formula	symmetry	theory	result
Ruddlesden–Popper Ru3Sr4O10	Cmce	r²SCAN	plasma frequency 2.09 eV; square root of the mean-square Fermi velocity 3.78 ×10⁵ m/s; bulk resistivity × electron mean free path 46.1 ×10⁻¹⁶ Ω m²; largest principal value of ωp 2.55 eV; resistivity scaling figure of merit ρλ for the best axis 31.2 ×10⁻¹⁶ Ω m²; spin polarization of the current -100 %
orthorhombic In4Ag5Ba2	Fmmm	r²SCAN	plasma frequency 3.44 eV; square root of the mean-square Fermi velocity 5.38 ×10⁵ m/s; bulk resistivity × electron mean free path 24.1 ×10⁻¹⁶ Ω m²; lowest plasma frequency ωp 3.28 eV; largest principal value of ωp 3.62 eV; resistivity scaling figure of merit ρλ for the best axis 23.0 ×10⁻¹⁶ Ω m²
hexagonal SnAuNd	P63/mmc	r²SCAN	plasma frequency 2.40 eV; square root of the mean-square Fermi velocity 4.01 ×10⁵ m/s; bulk resistivity × electron mean free path 42.8 ×10⁻¹⁶ Ω m²; lowest plasma frequency ωp 1.53 eV; largest principal value of ωp 2.74 eV; resistivity scaling figure of merit ρλ for the best axis 34.6 ×10⁻¹⁶ Ω m²
LaMg2Au4Al	R-3m	r²SCAN	plasma frequency 4.98 eV; square root of the mean-square Fermi velocity 7.02 ×10⁵ m/s; bulk resistivity × electron mean free path 14.9 ×10⁻¹⁶ Ω m²; lowest plasma frequency ωp 4.08 eV; largest principal value of ωp 5.37 eV; resistivity scaling figure of merit ρλ for the best axis 13.1 ×10⁻¹⁶ Ω m²
tetragonal NiV7	I4/mmm	r²SCAN	plasma frequency 3.74 eV; square root of the mean-square Fermi velocity 2.92 ×10⁵ m/s; bulk resistivity × electron mean free path 11.3 ×10⁻¹⁶ Ω m²; lowest plasma frequency ωp 3.21 eV; largest principal value of ωp 3.98 eV; resistivity scaling figure of merit ρλ for the best axis 9.99 ×10⁻¹⁶ Ω m²
monoclinic Mn5Ba2Ge4	C2/m	r²SCAN	plasma frequency 1.81 eV; square root of the mean-square Fermi velocity 2.74 ×10⁵ m/s; bulk resistivity × electron mean free path 47.2 ×10⁻¹⁶ Ω m²; lowest plasma frequency ωp 0.86 eV; largest principal value of ωp 2.31 eV; resistivity scaling figure of merit ρλ for the best axis 28.9 ×10⁻¹⁶ Ω m²
orthorhombic InPd2Ca2	Cmmm	r²SCAN	plasma frequency 5.28 eV; square root of the mean-square Fermi velocity 7.74 ×10⁵ m/s; bulk resistivity × electron mean free path 14.3 ×10⁻¹⁶ Ω m²; lowest plasma frequency ωp 4.73 eV; largest principal value of ωp 6.14 eV; resistivity scaling figure of merit ρλ for the best axis 10.5 ×10⁻¹⁶ Ω m²
monoclinic Sn4Ag3Te8	C2/m	r2SCAN+rVV10	plasma frequency 3.47 eV; square root of the mean-square Fermi velocity 5.56 ×10⁵ m/s; bulk resistivity × electron mean free path 23.9 ×10⁻¹⁶ Ω m²; lowest plasma frequency ωp 3.30 eV; largest principal value of ωp 3.68 eV; resistivity scaling figure of merit ρλ for the best axis 22.1 ×10⁻¹⁶ Ω m²
hexagonal Mg6YLa2	P6/mmm	r²SCAN	plasma frequency 3.42 eV; square root of the mean-square Fermi velocity 3.97 ×10⁵ m/s; bulk resistivity × electron mean free path 17.7 ×10⁻¹⁶ Ω m²; lowest plasma frequency ωp 2.76 eV; largest principal value of ωp 4.45 eV; resistivity scaling figure of merit ρλ for the best axis 10.7 ×10⁻¹⁶ Ω m²
monoclinic In3Ru2Ce3	C2/m	r²SCAN	plasma frequency 2.13 eV; square root of the mean-square Fermi velocity 2.51 ×10⁵ m/s; bulk resistivity × electron mean free path 30.0 ×10⁻¹⁶ Ω m²; lowest plasma frequency ωp 1.73 eV; largest principal value of ωp 2.71 eV; resistivity scaling figure of merit ρλ for the best axis 19.8 ×10⁻¹⁶ Ω m²
Zr2As2TeS	Imm2	r²SCAN	plasma frequency 0.72 eV; square root of the mean-square Fermi velocity 2.61 ×10⁵ m/s; bulk resistivity × electron mean free path 295 ×10⁻¹⁶ Ω m²; lowest plasma frequency ωp 0.46 eV; largest principal value of ωp 1.03 eV; resistivity scaling figure of merit ρλ for the best axis 162 ×10⁻¹⁶ Ω m²
monoclinic Ti2CuSe4	C2/m	r²SCAN	plasma frequency 2.10 eV; square root of the mean-square Fermi velocity 2.48 ×10⁵ m/s; bulk resistivity × electron mean free path 29.9 ×10⁻¹⁶ Ω m²; lowest plasma frequency ωp 0.71 eV; largest principal value of ωp 2.70 eV; resistivity scaling figure of merit ρλ for the best axis 18.7 ×10⁻¹⁶ Ω m²
orthorhombic PdBa2S3	Immm	r2SCAN+rVV10	plasma frequency 1.43 eV; square root of the mean-square Fermi velocity 2.47 ×10⁵ m/s; bulk resistivity × electron mean free path 80.9 ×10⁻¹⁶ Ω m²; lowest plasma frequency ωp 0.46 eV; largest principal value of ωp 2.36 eV; resistivity scaling figure of merit ρλ for the best axis 33.0 ×10⁻¹⁶ Ω m²
orthorhombic GaPtSm	Pnma	r²SCAN	plasma frequency 3.77 eV; square root of the mean-square Fermi velocity 4.50 ×10⁵ m/s; bulk resistivity × electron mean free path 16.8 ×10⁻¹⁶ Ω m²; lowest plasma frequency ωp 3.13 eV; largest principal value of ωp 4.15 eV; resistivity scaling figure of merit ρλ for the best axis 14.1 ×10⁻¹⁶ Ω m²
orthorhombic RuNbSi	Ima2	r²SCAN	plasma frequency 2.03 eV; square root of the mean-square Fermi velocity 1.94 ×10⁵ m/s; bulk resistivity × electron mean free path 25.3 ×10⁻¹⁶ Ω m²; lowest plasma frequency ωp 1.29 eV; largest principal value of ωp 2.87 eV; resistivity scaling figure of merit ρλ for the best axis 12.7 ×10⁻¹⁶ Ω m²
hexagonal V12As7	P-6	r²SCAN	plasma frequency 1.60 eV; square root of the mean-square Fermi velocity 1.71 ×10⁵ m/s; bulk resistivity × electron mean free path 37.7 ×10⁻¹⁶ Ω m²; lowest plasma frequency ωp 1.00 eV; largest principal value of ωp 2.38 eV; resistivity scaling figure of merit ρλ for the best axis 19.0 ×10⁻¹⁶ Ω m²